{"compound": "MgZrPtAg", "space_group": "F-43m", "system": "Ta_Zr center, 1 out of 8", "method": "r2SCAN meta-GGA", "substitution energy E_sub [eV]": 1.38}
{"compound": "Co6SiGe2", "space_group": "P-62m", "system": "Zn_Ge center, 1 out of 6", "method": "r2SCAN meta-GGA", "substitution energy E_sub [eV]": 0.16}
{"compound": "Rb2MgMnF6", "space_group": "Fm-3m", "system": "Ca_Mg center, 1 out of 4", "method": "vdW-DF", "remark": "doubtful: it includes the strain energy of another functional's geometry", "substitution energy E_sub [eV]": -1.13}
{"compound": "Ba2PtSi", "space_group": "Amm2", "system": "Cs substituting for Ba (next to 6 Ba, 3 Pt and 4 Si), 1 in 16", "method": "OFR2", "remark": "doubtful: it includes the strain energy of another functional's geometry", "substitution energy E_sub [eV]": 1.13}
{"compound": "BaAlBO3F2", "space_group": "P-62c", "system": "As_O center, 1 out of 18", "method": "r2SCAN+D3(BJ)-ATM", "remark": "doubtful: it includes the strain energy of another functional's geometry", "substitution energy E_sub [eV]": 8.74}
{"compound": "Pb4SeTe3", "space_group": "Pmmm", "system": "Bi_Pb center (site 2 of 3), 1 out of 16", "method": "optB88-vdW", "remark": "doubtful", "substitution energy E_sub [eV]": 0.88}
{"compound": "chalcopyrite CuGaTe2", "space_group": "I-42d", "system": "Pb_Cu center, 1-in-8 doping, with +2% equibiaxial strain parallel to (001)", "method": "vdW-DF-cx", "remark": "doubtful: it includes the strain energy of another functional's geometry", "substitution energy E_sub [eV]": 1.52}
{"compound": "Cu2ZnGeTe4", "space_group": "I-4", "system": "Al_Ge center, 1 out of 5", "method": "r2SCAN+D3(BJ)-ATM", "remark": "doubtful", "substitution energy E_sub [eV]": -1.28}